| Compound | System | Functional | Remark | no. of mobile electrons per dopant atom |
|---|---|---|---|---|
| O-site-doped In2O3 (Ia-3) with [Cl]/([Cl] + [O]) = 1.04% (4.8×10²⁰ cm⁻³) | neutral dopants in a periodic supercell, undoped r2SCAN lattice parameters, without SOC | TASK on r²SCAN geometries | not checked against measurements | 1 |
| β-Ga2O3 (C2/m) containing P_Ga defects at 6.3×10²⁰ cm⁻³ (1.67% of all Ga sites) | r2SCAN cell dimensions of the dopant-free crystal, periodic neutral dopants on 4-coordinate sites with O ligands, local point group m, spin-orbit effects excluded | TASK on r²SCAN geometries | not checked against measurements | 2 |
| ZnO (P63mc) with P on 2.78% of the Zn sites (1.2×10²¹ cm⁻³) | periodic array of neutral dopants, at the undoped r2SCAN lattice, site symmetry m, no spin-orbit coupling | r2SCAN | not checked against measurements; another form is close in energy, and other methods may prefer it; one dopant per cell can't show mixed charge states | 1 |
| 3C-SiC (F-43m) with Se on 3.12% of the C sites (1.5×10²¹ cm⁻³) | periodic array of neutral dopants, at the undoped r2SCAN lattice, no spin-orbit coupling | LAK on r²SCAN geometries | not checked against measurements | 2 |
| ZnO (P63mc) with Mo on 6.25% of the Zn sites (2.6×10²¹ cm⁻³) | periodic array of neutral dopants, at the undoped r2SCAN lattice, site symmetry m, no spin-orbit coupling | LAK on r²SCAN geometries | not checked against measurements; another form is close in energy, and other methods may prefer it; one dopant per cell can't show mixed charge states | 1 |
| In-site-doped In2O3 (Ia-3) with [Ge]/([Ge] + [In]) = 1.56% (4.8×10²⁰ cm⁻³) | ordered neutral dopants, site CN = 6 (O neighbors), undoped-host lattice (r2SCAN), site sym. -3, w/o SOC | r2SCAN | not checked against measurements; another form is close in energy, and other methods may prefer it | 1 |
| AlAs (F-43m) with S on 1.56% of the As sites (3.4×10²⁰ cm⁻³) | periodic array of neutral dopants, at the undoped r2SCAN lattice, no spin-orbit coupling | r2SCAN | not checked against measurements | 1 |
| MgZnO2 (Pmc21) with 3.12% of the O sites occupied by H (1.3×10²¹ cm⁻³) | ordered alloy, periodic array of neutral dopants, site beside 2 Mg and 2 Zn, at the undoped r2SCAN lattice, site symmetry m, no spin-orbit coupling | LAK on r²SCAN geometries | not checked against measurements; another form is close in energy, and other methods may prefer it | 1 |
| 3C-SiC (F-43m) with Se on 1.56% of the C sites (7.6×10²⁰ cm⁻³) | periodic array of neutral dopants, at the undoped r2SCAN lattice, no spin-orbit coupling | r2SCAN | not checked against measurements | 2 |
| chlorine-doped TiO2 in the anatase (I41/amd) structure (Cl on 0.781% of O sites, 4.6×10²⁰ Cl atoms per cm³) | neutral dopants in periodic images, cell of undoped host at r2SCAN, Cs, no SOC | r2SCAN | not checked against measurements; another form is close in energy, and other methods may prefer it | 1 |